Computed values

According to PET-OMat-S (machine-learned potential), tetragonal Ni2 Pt5 Ru1 Ti2 in P4/mmm has a wavenumber of the lowest-lying optical phonon at the Brillouin zone centre (negative if imaginary) of 42.45 cm-1.
According to HSE06, NaSr3Pd in I4mm has a wavenumber of the lowest-lying optical phonon at the Brillouin zone centre (negative if imaginary) of 57.38 cm-1.
According to r²SCAN, monoclinic AgC5N6H3 in P21/c ([001] axis strained uniaxially by -1.2%) has a wavenumber of the lowest-lying optical phonon at the Brillouin zone centre (negative if imaginary) of 17.32 cm-1, an average electronic part of the relative permittivity of 3.591 and a zero-frequency electronic refractive index (directional average) of 1.895.
At the MACE-MPA-0 (machine-learned potential) level, orthorhombic Mo5 Nb1 Ti1 in Fmm2 shows a wavenumber of the lowest-lying optical phonon at the Brillouin zone centre (negative if imaginary) of 54.46 cm-1.
According to PET-OMat-S (machine-learned potential), monoclinic Ag3 Au2 Co1 Sn8 in Pm has a wavenumber of the lowest-lying optical phonon at the Brillouin zone centre (negative if imaginary) of 23.04 cm-1.
According to HSE06, cubic Mo1 Ni3 in Pm-3n has a wavenumber of the lowest-lying optical phonon at the Brillouin zone centre (negative if imaginary) of 128.2 cm-1.
At the MACE-MPA-0+D3(BJ) (machine-learned potential) level, monoclinic Mg1 N2 O8 Sn1 in C2/m shows a wavenumber of the lowest-lying optical phonon at the Brillouin zone centre (negative if imaginary) of -221.5 cm-1.
At the SevenNet-0 (machine-learned potential) level, orthorhombic Ca1 La3 Se4 in Cmmm shows a wavenumber of the lowest-lying optical phonon at the Brillouin zone centre (negative if imaginary) of 44.67 cm-1.
According to MACE-MPA-0 (machine-learned potential), hexagonal C2 Cu1 Ga1 Mn4 in P-6m2 has a wavenumber of the lowest-lying optical phonon at the Brillouin zone centre (negative if imaginary) of 69.70 cm-1.
According to MACE-MPA-0 (machine-learned potential), LuRhIn5 in P4/mmm has a wavenumber of the lowest-lying optical phonon at the Brillouin zone centre (negative if imaginary) of 66.95 cm-1.
According to MACE-MPA-0 (machine-learned potential), tetragonal Bi1 Li1 Mn1 in P4/nmm (remark: not the ground state) has a wavenumber of the lowest-lying optical phonon at the Brillouin zone centre (negative if imaginary) of 22.37 cm-1.
At the SevenNet-l3i5 (machine-learned potential) level, tetragonal Ga1 Si1 Sn1 Y1 in P4/mmm shows a wavenumber of the lowest-lying optical phonon at the Brillouin zone centre (negative if imaginary) of 18.84 cm-1.
At the MACE-MPA-0 (machine-learned potential) level, trigonal C4 Nb2 Si1 Zr1 in P3m1 shows a wavenumber of the lowest-lying optical phonon at the Brillouin zone centre (negative if imaginary) of 66.05 cm-1.
According to PBEsol, monoclinic Ag3 Au2 Ni4 in C2/m has a wavenumber of the lowest-lying optical phonon at the Brillouin zone centre (negative if imaginary) of 64.64 cm-1.
According to MACE-MPA-0 (machine-learned potential), Ca2HfSnPN3 in Pm has a wavenumber of the lowest-lying optical phonon at the Brillouin zone centre (negative if imaginary) of 90.18 cm-1.
According to PET-OMAD-S (machine-learned potential), orthorhombic Li3 Pd2 Pt1 Si3 Y3 in Imm2 has a wavenumber of the lowest-lying optical phonon at the Brillouin zone centre (negative if imaginary) of 44.64 cm-1.
At the MACE-MPA-0 (machine-learned potential) level, SrMgAuSi2 in I-4m2 shows a wavenumber of the lowest-lying optical phonon at the Brillouin zone centre (negative if imaginary) of 70.47 cm-1.
According to CHGNet 0.3.0 (machine-learned potential), Np in P4/nmm (+3% biaxial strain in the (001) plane) (remark: doubtful: it relaxed to a cell whose proportions differ from the given one's by over 8%) has a wavenumber of the lowest-lying optical phonon at the Brillouin zone centre (negative if imaginary) of 25.53 cm-1.
At the PET-MAD-S 1.6 (machine-learned potential) level, tetragonal Br2 Cl2 Mg1 Tl2 in I4/mmm shows a wavenumber of the lowest-lying optical phonon at the Brillouin zone centre (negative if imaginary) of 24.58 cm-1.
At the PBEsol level, NpB12 in Fm-3m shows a wavenumber of the lowest-lying optical phonon at the Brillouin zone centre (negative if imaginary) of 240.8 cm-1.
At the MACE-MPA-0 (machine-learned potential) level, tetragonal Ag5 Sn2 in P4/mmm shows a wavenumber of the lowest-lying optical phonon at the Brillouin zone centre (negative if imaginary) of 49.82 cm-1.
At the PET-OMat-S (machine-learned potential) level, PtAl4Pb in P4/mmm (remark: doubtful: it relaxed to a cell whose proportions differ from the given one's by over 8%) shows a wavenumber of the lowest-lying optical phonon at the Brillouin zone centre (negative if imaginary) of 45.86 cm-1.
At the MACE-MPA-0 (machine-learned potential) level, hexagonal Co1 Ge2 Pt2 Ti1 in P-6m2 shows a wavenumber of the lowest-lying optical phonon at the Brillouin zone centre (negative if imaginary) of -48.07 cm-1.
At the PBEsol level, cubic Co1 Ta1 Ti1 W1 in F-43m shows a wavenumber of the lowest-lying optical phonon at the Brillouin zone centre (negative if imaginary) of 178.7 cm-1.
At the SevenNet-l3i5 (machine-learned potential) level, tetragonal Au1 Cu2 In2 Ni1 Ta2 in P-4m2 (remark: doubtful: it relaxed to a cell whose proportions differ from the given one's by over 8%) shows a wavenumber of the lowest-lying optical phonon at the Brillouin zone centre (negative if imaginary) of 54.31 cm-1.
According to r²SCAN, tetragonal Pd1 Ru3 V8 in P4/mmm (remark: doubtful) has a wavenumber of the lowest-lying optical phonon at the Brillouin zone centre (negative if imaginary) of 62.19 cm-1.
At the HSE06+D3(BJ) level, C7H13Cl2N in P212121 shows a wavenumber of the lowest-lying optical phonon at the Brillouin zone centre (negative if imaginary) of 26.92 cm-1.
According to r²SCAN+rVV10, rhombohedral ordered Sn0.5Si0.5C in R3m has a wavenumber of the lowest-lying optical phonon at the Brillouin zone centre (negative if imaginary) of 120.7 cm-1.
At the r²SCAN level, LiTaTe2 in P63/mmc shows a wavenumber of the lowest-lying optical phonon at the Brillouin zone centre (negative if imaginary) of 30.87 cm-1.
According to PBEsol, orthorhombic Al5 Co6 Ti1 in Cmmm has a wavenumber of the lowest-lying optical phonon at the Brillouin zone centre (negative if imaginary) of 166.6 cm-1.
At the LDA level, tetragonal Ag2 Cd1 Pd4 Zn1 in P4/mmm shows a wavenumber of the lowest-lying optical phonon at the Brillouin zone centre (negative if imaginary) of 87.06 cm-1.
At the PBEsol level, monoclinic Nb5 Pt1 in C2/m shows a wavenumber of the lowest-lying optical phonon at the Brillouin zone centre (negative if imaginary) of 109.6 cm-1.